Simulation summary

Q: What does r2SCAN molecular dynamics give for the recoil ejection of Br from the surface of initially bare Al(111), then modified (added Br: 3.6 per nm²) (kick along the outward normal to the Br atom, which has 1 Br-Al bond to the surface and is outermost, 0.83 nm² cell at 0 K, one trajectory after a recoil of 3.5 eV, the departing fragment being the kicked atoms with any ligands that hung on them, less any that have broken away)?
A: The restoring force acting on the outgoing fragment, t = 21.15 fs is 1.71 eV/Å, the restoring force acting on the outgoing fragment, t = 39.6 fs is 1.73 eV/Å, the restoring force acting on the outgoing fragment, t = 66.87 fs is 1.88 eV/Å, the restoring force acting on the outgoing fragment, t = 107.4 fs is 0.87 eV/Å, the restoring force acting on the outgoing fragment, t = 150.17 fs is 1.23 eV/Å and the restoring force acting on the outgoing fragment, t = 193.02 fs is 1.89 eV/Å.

Task: estimate the r2SCAN molecular dynamics result for the recoil ejection of Hf from the surface of amino-functionalized m-HfO2(001) with bridging NH2 at 3.8 per nm² and bridging OH at 3.8 per nm² (kick along the outward normal to the Hf atom, which has 5 Hf-O and 1 Hf-N bonds to the surface and lies 2.15 Å below the highest atom, 1.06 nm² cell at 0 K, one trajectory after a recoil of 12.29 eV, the departing fragment being the kicked atoms with any ligands that hung on them, less any that have broken away) (remark: may be off, as the trajectory didn't conserve energy well).
Answer: restoring force acting on the outgoing fragment, t = 206.8 fs -1.30 eV/Å, restoring force acting on the outgoing fragment, t = 260.8 fs -1.53 eV/Å, restoring force acting on the outgoing fragment, t = 325.3 fs -0.11 eV/Å, restoring force acting on the outgoing fragment, t = 394.3 fs -1.96 eV/Å, restoring force acting on the outgoing fragment, t = 454.3 fs 0.03 eV/Å and restoring force acting on the outgoing fragment, t = 515.8 fs 1.89 eV/Å

Task: estimate the r2SCAN molecular dynamics result for the recoil ejection of GaF from the surface of F-for-OH exchanged (6.9 nm⁻²) reconstructed amorphous InGaZnO4 with OH (kick along the outward normal to the group GaF as a whole with ligands that it shared with its neighbours, which has 3 Ga-O, 1 Ga-F and 1 F-In bonds to the surface and whose Ga lies 1.70 Å below the highest atom, 1.16 nm² cell at 0 K, one trajectory after a recoil of 14.17 eV, the departing fragment being the kicked atoms with any ligands that hung on them, less any that have broken away) (remark: a learned potential made the glass).
Answer: restoring force acting on the outgoing fragment, t = 9.58 fs 6.59 eV/Å, restoring force acting on the outgoing fragment, t = 20.52 fs 4.66 eV/Å, restoring force acting on the outgoing fragment, t = 32.73 fs 3.10 eV/Å, restoring force acting on the outgoing fragment, t = 46.6 fs 2.21 eV/Å, restoring force acting on the outgoing fragment, t = 61.71 fs 1.24 eV/Å and restoring force acting on the outgoing fragment, t = 78.16 fs 3.51 eV/Å

Task: estimate the r2SCAN molecular dynamics result for the recoil ejection of MoF from the surface of monolayer MoS2 with F substituting for S at 8.6 per nm² (outward-normal kick to the whole MoF group incl. shared ligands, 3 Mo-S, 2 Mo-F and 2 F-Mo bonds to the surface, Mo 1.90 Å below the highest atom, 1.40 nm² cell, 0 K, one trajectory, 10.65 eV recoil, departing fragment = kicked atoms plus ligands that stayed on them, minus any that broke away).
Answer: restoring force acting on the outgoing fragment, t = 140.5 fs 1.44 eV/Å, restoring force acting on the outgoing fragment, t = 172.87 fs 1.87 eV/Å, restoring force acting on the outgoing fragment, t = 215.37 fs 0.58 eV/Å and restoring force acting on the outgoing fragment, t = 260.43 fs -0.27 eV/Å

Q: What does r2SCAN molecular dynamics give for the recoil ejection of Zr from the surface of pristine monoclinic ZrO2(-111) (kick along the outward normal to the Zr atom, which has 6 Zr-O bonds to the surface and lies 0.90 Å below the highest atom, 1.33 nm² cell at 0 K, one trajectory after a recoil of 18.23 eV, the departing fragment being the kicked atoms with any ligands that hung on them, less any that have broken away)?
A: The restoring force acting on the outgoing fragment, t = 104.51 fs is 3.00 eV/Å, the restoring force acting on the outgoing fragment, t = 140.74 fs is 1.20 eV/Å, the restoring force acting on the outgoing fragment, t = 179.33 fs is -0.04 eV/Å and the restoring force acting on the outgoing fragment, t = 222.34 fs is 0.93 eV/Å.